First-principles data

PET-OMat-S (machine-learned potential) run on HfSb2 (space group #129), neutral Sb_Hf defect, supercell of 24 atoms, under antimony-rich conditions finished: formation enthalpy = 1.10 eV